Calculated properties

r²SCAN-D4//ωB97X-D3(BJ) gives gas-phase CoF(CO)₃ fragmenting into Co(CO)₃ and atomic fluorine (remark: not checked against measurements; a ground state's spin is unsure) an energy required to break the bond at T = 0 K of 4.13 eV.